Simulation summary

Compound & Case & Functional & Remark & Result \\
\hline
OH-terminated amorphous SiO2 (4.1 OH nm⁻²) & band of the antisymmetric deformation of CH3 bonded to Si (4 modes per cell) at the reacting site before the step O-H* + O-SiMe2(NMe2)* → (O)2SiMe2* + HNMe2 (earlier: SiMe2(NMe2)2 binds at O-H and loses NMe2 as HNMe2), A_cell = 1.5 nm² & rev-vdW-DF2 & such values missed their lab check in r2SCAN+rVV10; one small patch, and a learned potential made the glass & mean harmonic wavenumber weighted by IR intensity 1404 cm-1 \\
Si & complex of oxygen at an interstitial site and substitutional nitrogen, charge -1, C1 symmetry, local vibrational mode: the highest of 4, an asymmetric Si-O-Si stretch & HSE06 at r²SCAN's lattice & - & harmonic vibrational frequency (64-site supercell, single k-point) 1098 cm-1 \\